DFT results

Crystal; Case; Method; Remark; Result
H interstitial in an amorphous Ga-Zn mixed oxide (Ga:Zn = 1:2 by moles of metal); E_F at CBM, ½H₂ as reference state, 156-atom structure no. 5; HISS; "a learned potential made the glass; not checked against measurements; includes a lasting rearrangement of the glass"; E_form at the most stable site (OH beside 2 trapped e⁻, q = -1) -0.75 eV
InGaZnO₄ in a low-density amorphous state at 5.24 g/cm³; "Zn atom (bonded to 4 O; 3.33 Å from the defect) at interstitial H (charge -1; as H on metal; nearest metals In at 1.8 Å, In at 2.9 Å, Zn at 3.3 Å, In at 3.4 Å and Zn at 3.5 Å)"; HSE06 on r²SCAN geometries; "such values missed their lab check; a learned potential made the glass; usually not the lowest form at this charge"; ⁶⁷Zn quadrupole coupling constant (C_Q) 20.5 MHz
amorphous indium gallium oxide with an atomic In:Ga ratio of 3:1; "12 O atoms (those within 4 Å of the defect) at an O vacancy holding one H (charge +1; as H on metal; the missing O was bonded to 1 In and 2 Ga; nearest metals Ga at 1.8 Å, Ga at 2.2 Å, In at 2.3 Å, In at 3.2 Å and Ga at 3.2 Å)"; r²SCAN; "not checked against measurements; a learned potential made the glass; without the cell's charged background, about 0.2 eV higher per unit of positive charge"; mean initial-state O 1s core-level shift (CLS) in binding energy vs. the same atoms without the defect 0.15 eV
gas-phase reaction SiH3(NEt2) → SiH3 + NEt2; -; ωB97M-V//PBE0-D3(BJ); not checked against measurements; "bond dissociation enthalpy at 298 K 370.6 kJ/mol; ΔG (298 K, 1 bar) 321 kJ/mol; ΔG (500 K, 1 bar) 287 kJ/mol; ΔG (700 K, 1 bar) 253 kJ/mol"
one He atom on free-standing monolayer h-BN with a single N vacancy; the relaxed defect's two sides differ, and one is called the upper, at the transition state for passing through; HSE06-D3(BJ) on r²SCAN+rVV10 geometries; -; "total magnetic moment 1 Bohr magnetons; computed electronic bandgap at the Gamma point (periodic sheet, 71 atoms) 2.41 eV"
TiN(100) (clean surface); "reaction [C4H7O]* + Ru(tmm)(CO)3 → [C4H7O]Ru(tmm)(CO)2* + CO (Ru(tmm)(CO)3 = tricarbonyl(trimethylenemethane)ruthenium) at a full inhibitor layer of butanal (bound by butanal → C4H7O* + ½ H2; 5.6 per nm²), cell footprint 1.78 nm²"; rev-vdW-DF2//r²SCAN+rVV10; not checked against measurements; energy change of reaction from isolated reactants to adsorbed products 2.47 eV
gaseous PI; name: phosphorus monoiodide; ωB97M-V without VV10//ωB97X-D3(BJ); not checked against measurements; mean static electronic polarisability 9.26 Å3
reaction of adsorbed Cp with adsorbed atomic O to form adsorbed cyclo[CCHCHCHCH] and adsorbed OH on Ir(211); -; optB88-vdW//rev-vdW-DF2; not checked against measurements; reaction energy with each species adsorbed separately 0.52 eV
CoCp(CO)2 adsorbed on amorphous Si3N4 with 4.3 NH2 and 4.3 NH per nm²; coverage 0.86 × 10¹⁴ cm⁻², molecular state; RPBE-D3//r²SCAN+rVV10; "not checked against measurements; one small patch, and a learned potential made the glass; the surface is metastable, as it has a lower form"; adsorption energy, defined as E(adsorbate/surface) − E(surface) − E(free adsorbate) -0.76 eV
amorphous Al2O3 with 7.2 OH per nm²; "reaction [C6H13S]* + Mo(CO)6 → [C6H13S]Mo(CO)5* + CO at a full inhibitor layer of hexanethiol (bound by HexSH + OH* → C6H13S* + H2O; 4.5 per nm²), less one molecule per cell,, 1.11 nm² cell, gas at 10 Pa"; transition-state theory on r²SCAN+rVV10; "not checked against measurements; one patch of a glass that a learned potential made; the slab has a lower form; with estimated vibrations"; "base-10 logarithm of the per-site net rate in s⁻¹ at 150 °C, assuming no competing reactions -23.5; base-10 logarithm of the per-site net rate in s⁻¹ at 250 °C, assuming no competing reactions -19.1; base-10 logarithm of the per-site net rate in s⁻¹ at 350 °C, assuming no competing reactions -16.1"
free-standing (111)-cut slab of CaF₂-type CeO₂ (Fm-3m) containing 5 cation planes; H₂O adsorbed on both faces, 1 per 51 Å² on each; PBEsol on r²SCAN+rVV10 geometries; the same calculation in r2SCAN+rVV10 missed its lab check; "surface energy γ (mean of both faces, relative to the crystal and free H2O at 0 K) 0.63 J/m²; ΔE per adsorbed H₂O with respect to the clean film (negative when adsorption is favored) -0.614 eV"
polar orthorhombic (Pca21) ZrO2; clamped to the polar phase's (111) plane at -1% biaxial strain, in its own lowest orientation; PBEsol; not checked against measurements; "minimum pseudocubic lattice parameter 5.038 angstrom; length of the middle pseudocubic axis 5.049 angstrom; maximum pseudocubic lattice parameter 5.234 angstrom"